First-principles data

Q: What does GGA-PBE give for NaOH (I4/m)?
A: The bulk modulus is 19 GPa.

Q: What does r2SCAN+rVV10 give for BaLu2O4 (Fd-3m)?
A: The bulk modulus is 123 GPa.